According to DD-r2SCAN, an Ag_{i} center in monoclinic HfO2 (net magnetization 0 μB (q = +1), 1 μB (q = 0)) (remark: one charge is never the lowest (negative U); such values missed their lab check) has a vertical optical ionization energy, electron to the conduction band, initial charge state 0 of 2.19 eV.